{"compound": "Ru (0001), bare", "system": "(1,3-cyclohexadiene)(p-cymene)ruthenium adsorbed, cell footprint 1.01 nm², gas pressure set to 10 Pa", "method": "transition-state theory on rev-vdW-DF2//r2SCAN+rVV10", "remark": "this method missed its lab check on desorption; crowded by its periodic images; the adsorbed molecule has a nearly broken bond", "log10 of the equilibrium fractional coverage by the intact molecule, ignoring reactions (250 °C)": 0.0}
{"compound": "W (110), bare", "system": "MoO2Cl2 adsorbed, cell footprint 1.13 nm², gas pressure set to 10 Pa", "method": "transition-state theory on rev-vdW-DF2//r2SCAN+rVV10", "remark": "this method missed its lab check on desorption; the adsorbed molecule has a nearly broken bond", "log10 of the equilibrium fractional coverage by the intact molecule, ignoring reactions (250 °C)": 0.0}
{"compound": "amorphous SiO₂ with a methylated surface, used as a model of SiOCH, having 2.8 Si-CH₃ and 1.4 OH per square nanometer", "system": "dicarbonyl(cyclopentadienyl)cobalt adsorbed, cell footprint 1.45 nm², gas pressure set to 10 Pa", "method": "transition-state theory on ωB97M-V//r2SCAN+rVV10", "remark": "not checked against measurements; one patch of a glass that a learned potential made; the slab may have a lower form", "log10 of the equilibrium fractional coverage by the intact molecule, ignoring reactions (250 °C)": -6.6}
{"compound": "amorphous Si3N4 with 4.3 NH2 and 4.3 NH per nm², carrying the product of N-H* + Ru(C6H6)(chd) → N-Ru(C6H6)(chd·H)*", "system": "H2 adsorbed, cell footprint 1.16 nm², gas pressure set to 10 Pa", "method": "transition-state theory on r2SCAN+rVV10", "remark": "not checked against measurements; one patch of a glass that a learned potential made; the precursor's own reaction is doubtful; the slab has a lower form", "log10 of the equilibrium fractional coverage by the intact molecule, ignoring reactions (250 °C)": -7.5}
{"compound": "amorphous HfO₂ surface with an OH density of 6.7 nm⁻²", "system": "tetrakis(dimethylamido)hafnium adsorbed on a full inhibitor layer of methoxytrimethylsilane (bound by SiMe3(OMe) + H* → SiC3H9* + CH4O; 2.5 per nm²), less one molecule per cell,, cell footprint 1.19 nm², gas pressure set to 10 Pa", "method": "transition-state theory on ωB97M-V//r2SCAN+rVV10", "remark": "not checked against measurements; one patch of a glass that a learned potential made; with estimated vibrations", "log10 of the equilibrium fractional coverage by the intact molecule, ignoring reactions (250 °C)": -5.2}
{"compound": "amorphous Al₂O₃ surface with an OH density of 7.2 nm⁻²", "system": "trimethylgallium adsorbed on a full inhibitor layer of aniline (bound by aniline + OH* → C6H6N* + H2O; 4.5 per nm²), less one molecule per cell,, cell footprint 1.11 nm², gas pressure set to 10 Pa", "method": "transition-state theory on rev-vdW-DF2//r2SCAN+rVV10", "remark": "not checked against measurements; one patch of a glass that a learned potential made; the slab has a lower form; with estimated vibrations", "log10 of the equilibrium fractional coverage by the intact molecule, ignoring reactions (250 °C)": -5.4}
{"compound": "bare TiN(100)", "system": "(1-ethyl-1,4-cyclohexadiene)(ethylbenzene)ruthenium adsorbed on a full inhibitor layer of 3-hexyne (bound by hexyne → C6H9* + ½ H2; 2.8 per nm²), 1.78 nm² cell, gas at 10 Pa", "method": "transition-state theory on r2SCAN+rVV10", "remark": "not checked against measurements; with estimated vibrations", "log10 of the equilibrium fractional coverage by the intact molecule, ignoring reactions (250 °C)": -7.8}
{"compound": "Mo (110), bare", "system": "bis(cyclopentadienyl)dihydridomolybdenum adsorbed on a full inhibitor layer of bis(dimethylamino)dimethylsilane (bound by SiMe2(NMe2)2 → SiC6H17N2* + ½ H2; 2.0 per nm²), cell footprint 1.54 nm², gas pressure set to 10 Pa", "method": "transition-state theory on optB88-vdW//r2SCAN+rVV10", "remark": "not checked against measurements; with estimated vibrations", "log10 of the equilibrium fractional coverage by the intact molecule, ignoring reactions (250 °C)": -5.8}